1. FeMn₂Ge₃ (Cmmm): DFT (r2SCAN) lattice constant a 5.057 Å, lattice constant b 8.607 Å, lattice constant c 4.094 Å